Simulation summary

When a Co-for-Au substitution in A15 V$_3$Au (1 of 8 replaced) is calculated with GGA-PBEsol, the average DOS within approximately ±0.4 eV of the Fermi level is 1.372 states/eV per atom.
When a Sr-for-Sc substitution in Ir1 O6 Sc2 (space group P4$_2$/mnm) (1 of 8 replaced) is calculated with r²SCAN, the unit-cell parameter a is 4.771 Å, the unit-cell edge length c is 9.537 Å, the average bond length at the dopant site (6 nearest neighbors) is 2.343 Å and the change in cell volume per atom is 3.457 %.
We ran GGA-PBEsol on a neutral Ge-on-Se antisite (site 1 of 3) in Ge6 Se3 Sn1 Te4 (space group Cm) (supercell size: 56 atoms, reference: pure elements) and found that its defect formation enthalpy ΔH$_f$ is 1.4 eV.
When the (010) surface of Ba2CaWO6 (space group C2/m) (8.8 Å film) is calculated with WC (remark: doubtful: it includes the strain energy of another functional's geometry), the γ$_{surf}$ is 1.1 J/m².
When TaNbC2 (space group P31m) is calculated with LDA, the average DOS within approximately ±0.4 eV of the Fermi level is 0.522 states/eV per atom.
We ran GGA-PBEsol on the (100) surface of SrAg5Se4 (space group Immm) (4.2 Å film) and found that its theoretical bandgap is 0.0 eV.
We ran GGA-PBEsol on a neutral Se vacancy (next to 1 Ga and 2 In) in a sheet of InGa3Se3S (32-atom cell) (remark: doubtful) and found that its EA is 4.2 eV.
We ran r²SCAN on the (001) surface of Nb2 Ti3 (space group I4/mmm) (t$_{film}$ = 21.8 Å) and found that its average distance from each atom to its closest neighbor is 2.816 Å, its slab thickness d between the centres of the outermost atoms is 20.33 Å and its minimum interatomic distance is 2.785 Å.